Calculated properties

HSE06 on r²SCAN+rVV10 geometries gives Hf₀.₅Zr₀.₅O₂ in the polar orthorhombic Pca2_1 phase (εxx = εyy = 0% referred to the polar phase's (101) plane, this phase's own lowest-energy orientation, one SQS realization, Hf₁₆Zr₁₆O₆₄) (remark: not checked against measurements) an energy of the highest filled state with respect to the polar Pca2_1 film's, with the anions as the alignment reference of 0.00 eV and a conduction-band offset relative to the polar Pca21 film (anion-aligned) of 0.00 eV.
r²SCAN+rVV10 gives RuCp2 adsorbed on α-quartz SiO2(0001) with 9.7 F per nm² (coverage 0.70 per nm², intact) a closest-contact distance between adsorbate H and surface O atoms not bonded to each other of 2.57 Å.
hybrid DFT (HSE06) gives the zinc–magnesium complex (Zn_Al–Mg_Al) in w-aluminum nitride (charge 0, spin 1, about Cs symmetry, nucleus: N with 2 Al at 1.88 Å, 1 Mg at 2.06 Å and 1 Zn at 2.06 Å, with the most spin) a l = 1 component of the spin population in the atom's PAW sphere of 0.440 electrons.
PBEsol on HSE06 geometries gives a substitutional iron impurity at the lanthanum site in hexagonal lanthanum oxide (charge +1, spin 3, about Cs symmetry, nucleus: O with 5 La at 2.68 to 2.80 Å and 4 O at 2.97 to 3.02 Å, 3.31 Å from the atom with the most spin) (remark: not a gapped ground state in this method) a ¹⁷O Fermi contact term of -3.58 MHz, an electron–nuclear dipolar coupling constant T for ¹⁷O (A∥ = A_iso + 2T) of -13.9 MHz, an eQV_zz/h at the ¹⁷O nucleus of -9.62 MHz and an atomic spin population (Voronoi partitioning) of 0.589 electrons.
r²SCAN+rVV10 predicts that a gain peak (mostly the symmetric C-H stretch of CH2 bonded to C and N) in the infrared difference spectrum (after less before, reacting groups only, field normal to the surface, 20 cm-1 line width) of the step N-Hf(NH2)(NEtMe)2* + NH3 → N-Hf(NH2)2(NEtMe)* + HNEtMe (earlier: Hf(NEtMe)4 binds at N-H and loses NEtMe as HNEtMe, then NH3 replaces the grafted group's NEtMe with NH2, releasing HNEtMe) on (0001) surface of β-Si₃N₄ bearing 6.0 NH₂ and 6.0 NH per square nanometer (1.5 nm² supercell) (remark: such values missed their lab check in r2SCAN+rVV10; the product may have lower forms) has a wave number (harmonic) of 2895 cm-1.
BEEF-vdW on rev-vdW-DF2 geometries gives an ordered monolayer of the phosphonic acid C10H6F17O3P (R-PO(OH)2 → RPO3* + H2, R = 1H,1H,2H,2H-perfluorodecyl) on clean silver (111) surface (surface density 3.47 molecules per nm², 1 in each cell) (remark: not checked against measurements) a reaction energy per molecule relative to the uncoated surface and gas-phase molecules (negative = favorable) of -0.61 eV and a Φ_bare of 4.63 eV.
RPBE at r²SCAN's lattice gives the oxygen–vacancy complex (Oᵢ–V_Ge) in zinc-blende Si₀.₅Ge₀.₅ (F4̄3m) (an ordered alloy, charge 0, C2v symmetry, local vibrational mode: the 2nd highest of 5, mostly of atoms other than the defect's O) a harmonic frequency calculated in the 64-atom host supercell with one k-point of 512 cm-1.
DFT (r2SCAN) gives a Zn atom (bonded to 4 O; 3.96 Å from the defect) at interstitial H (charge -1; as H on metal; nearest metals In at 1.8 Å, Zn at 2.2 Å, In at 2.8 Å, In at 3.2 Å and In at 3.2 Å) in amorphous In-Ga-Zn oxide (In:Ga:Zn = 10:1:1) (remark: such values missed their lab check; a learned potential made the glass; usually not the lowest form at this charge; includes a lasting rearrangement of the glass) a ⁶⁷Zn NQCC (C_Q) of 14.6 MHz and an asymmetry parameter η of the electric field gradient tensor of 0.82.
RPBE on r²SCAN geometries predicts that an excess Na atom in non-crystalline TiB₂ (atom relaxed after insertion at the largest voids, unweighted mean over sites) (remark: the same calculation in r2SCAN missed its lab check; a learned potential made the glass; an estimate, as the glass settled further at some sites; the glass settled further at some sites; single hops understate the barrier to diffusion) has a solution energy at the easiest hop's saddle against bulk Na of 5.21 eV.
CCSD(T)//ωB97X-D3(BJ) gives the gas-phase dissociative electron attachment e⁻ + AsH(NEtMe)2 → As(NEtMe)2 + H⁻ (remark: not checked against measurements) a minimum energy thermochemically required for the reaction at 0 K of 2.18 eV.
harmonic transition-state theory on optB88-vdW//rev-vdW-DF2 gives dissociation of adsorbed HF into adsorbed F and H on Al-terminated Al₃Ti(110) precovered with 15.0 F per nm² (1.4 nm² surface supercell) (remark: the same calculation in rev-vdW-DF2 missed its lab check on clean surfaces' barriers; the surface itself rearranges; the layer rearranges into a higher form than its reference, and a lower one may exist; an adsorbed state may be short-lived; the layer has a lower arrangement that the search missed; the barrier may be too high, as the path starts above the reactants' lowest state; counts from the reactant's rearranged layer; the top may be too high, as its layer is in a higher form than the reactant's; may include a further rebuilding of the surface; a lower path, on which other bonds change too, may exist; the saddle is mainly another motion than the bond's breaking) a log10 of the reverse reaction rate per site in s⁻¹ at unit coverages and 300 °C of -16.1.
DFT (r2SCAN) gives interstitial fluorine in amorphous InGaZnO₄ quenched at 3 K/ps (site where the defect resides as a fluoride anion in charge state -1, F coordinated by Ga (2.00 Å), Zn (2.13 Å) and In (2.30 Å), Fermi level at the conduction band minimum, relative to ½F₂) (remark: a learned potential made the glass; not checked against measurements; one site in one model; includes a lasting rearrangement of the glass) a formation energy in charge state -1 of -3.45 eV.
DFT (r2SCAN) predicts that the boron–aluminum complex (B_Mg–Al_Mg) in MgO (magnesium oxide) (Fm3̄m) (net charge +2 e) (remark: such values missed their lab check) has a mean initial-state O 1s binding energy shift of 2 atoms at 3.6 Å from the defect centre, relative to the pristine crystal of 0.81 eV and an initial-state ΔBE(O 1s) vs. defect-free crystal (single atom at r = 4.4 Å from defect center) of 0.79 eV.
LAK ΔSCF on r²SCAN geometries predicts that a Ga atom (neighbours O at 1.81, 1.83, 1.88 and 1.98 Å; nearest metal In at 2.99 Å; 2.44 Å from the defect) at interstitial H (charge +1; as a hydroxyl; nearest metals Ga at 2.4 Å, Zn at 2.6 Å, Zn at 2.7 Å, In at 2.7 Å and Ga at 3.0 Å) in amorphous In-Ga-Zn-O (In:Ga:Zn = 2:1:3) (remark: not checked against measurements; a learned potential made the glass; without the cell's charged background, about 0.2 eV higher per unit of positive charge) has a Ga 2p core-level binding energy shift relative to the Ga average in the defect-free film of 0.28 eV.
DFT (r2SCAN) gives S on P's site next to interstitial H in zinc-blende InP (F-43m) (charge 0, C3v symmetry, local vibrational mode: the 3rd highest of 4 found about its light atoms, 2-fold degenerate, in a phonon gap) (remark: its lab check passed, but had no case like this; the structure may be metastable in r2SCAN) a wave number within the harmonic approximation of 256 cm-1, a harmonic frequency calculated in the 64-atom host supercell with one k-point of 255 cm-1 and an ω_harm (³²S → ³⁴S at the defect S atom) of 250 cm-1.
ωB97M-V//ωB97X-D3(BJ) predicts that the protolytic cleavage of a ligand from WBr₅ by (CH₃)₂NNH₂ yielding W(CH₃N(CH₃)NH)Br₄ and HBr in the gas phase (remark: this method missed its lab check on activation energies; strong spin-orbit coupling is left out) has an enthalpic barrier at 298 K from infinitely separated reactants along the doublet reaction path of -34.9 kJ/mol.
transition-state theory on HSE06//r²SCAN+rVV10 with r²SCAN+rVV10's prefactor predicts that a single Ru adatom on monolayer h-BN under 1.5% of biaxial tension (remark: the same calculation in r2SCAN+rVV10 missed its lab check on barriers) has a k_hop per path along the easiest direction (T = 25 °C) of 5.6e+06 s⁻¹, a k_hop per path along the easiest direction (T = 100 °C) of 8e+07 s⁻¹, a k_hop per path along the easiest direction (T = 250 °C) of 1.7e+09 s⁻¹ and a k_hop per path along the easiest direction (T = 400 °C) of 8.9e+09 s⁻¹.
optB88-vdW//rev-vdW-DF2 gives the reaction HfCpCl3* + SiH3* → HfCpCl2* + SiH3Cl* on Si-terminated HfSi(210) (axes b < c < a) (remark: the same calculation in rev-vdW-DF2 missed its lab check) an activation barrier with respect to the separately adsorbed reactants of 0.84 eV.
r²SCAN on r²SCAN+rVV10 geometries gives intact adsorbed InCl3 on hydroxylated monoclinic HfO₂(1̄11) surface (2.3 terminal OH/nm², 2.3 bridging OH/nm²) (surface coverage 0.76 nm⁻²) a vacuum level with the adsorbate relative to that of the adsorbate-free surface of 0.80 eV.
DFT (r2SCAN) gives Br_S-doped cubic ZnS (F-43m) at 3.12% S-site occupancy (8.0×10^20 cm^-3) (periodic neutral impurities, r2SCAN lattice of the undoped host, spin-orbit coupling neglected) (remark: not checked against measurements) a Fermi velocity relative to that of the undoped band, corrected for supercell zone folding of 0.99, an unfolded spectral weight at the Fermi wave vector kF of 97 %, a Br contribution to the band at the Fermi level of 1.6 % and a projected weight of the undoped band on the atom to be replaced, at the Fermi surface of 1.7 %.
PBEsol on HSE06 geometries predicts that a substitutional copper dopant in diamond-cubic germanium (at the measured lattice, charge 0, spin 1/2, about Cs symmetry, nucleus: Ge with 4 Ge at 2.44 to 2.45 Å, 3.96 Å from the atom with the most spin, mean of 2 alike) (remark: probably depends on the cell's size; sensitive to the k-mesh; the isotropic part lacks core polarization) has an isotropic ⁷³Ge hyperfine constant of -2.90 MHz and a ⁷³Ge dipolar hyperfine constant T (A∥ = a_iso + 2T) of -0.87 MHz.
DFT (r2SCAN) gives a C atom (bonded to 5 Ti at 2.02 to 2.12 Å and 1 La at 2.60 Å; bonded to the added La; 2.1 Å into the electrode from the electrode's outer plane) at La on Ti's site (0.5 Å outside the electrode's outer plane) in a stack of m-HfO₂(001) between two Ti₃AlC(001) contacts (remark: one small model of the interface; atoms move off their sites; the stack's own moments are left out) a Bader partial charge q of carbon (ground state) of -2.20 e.
HISS predicts that a substitutional cadmium impurity at the zirconium site in m-zirconia (total spin moment of 2 μB in the +2 charge state and 1 μB in the +1 charge state) (remark: the same atoms are lower as another defect; the host itself traps this carrier about as well; this method missed its lab check) has an ε(1+/2+) − Ev of 0.91 eV and an Ec − ε(1+/2+) of 5.23 eV.
harmonic transition-state theory on r²SCAN+rVV10//rev-vdW-DF2 gives the reaction CoO(EtCp)* → Co(EtCp)* + O* on Co(0001) (remark: the same calculation in rev-vdW-DF2 missed its lab check on barriers; its magnetic state may differ from rev-vdW-DF2's) a log10 k_fwd (s⁻¹) at 200 °C of 6.6, a log10 k_fwd (s⁻¹) at 300 °C of 7.7, a log10 k_fwd (s⁻¹) at 400 °C of 8.5 and a log10 of the reverse reaction rate per site in s⁻¹ at unit coverages and 300 °C of 8.2.